First-principles data

Formula	Space group	Functional	Resistivity at 300 K of a square wire 8 nm wide in r2SCAN [μΩ cm]
Ti3Be4C5	R-3m	r²SCAN	41.8
V4Re3Os	Im-3m	r²SCAN	30.9
ScPtAl	Pnma	r²SCAN	38.2
Dy2 Li1 Rh1	Fm-3m	r²SCAN	31.1